First-principles data

Within r2SCAN+rVV10, a free-standing Hf0.5Zr0.5O2 slab (parent phase: monoclinic P21/c, orientation: (001), cation layers: 6) (Hf and Zr in alternate planes, 2×1 cell, bare, doped with 1 Ta for Hf and 1 N for O per 53 Å² cell, dopants in the middle layers) (remark: not checked against measurements) is found to have an ECN_av(Ta) of 6.2, an average bond length around tantalum of 2.049 Å, a mean Ta Bader charge of 2.87 e, an average cation coordination of N of 4, an average bond length around nitrogen of 2.160 Å and a mean N Bader charge of -1.63 e.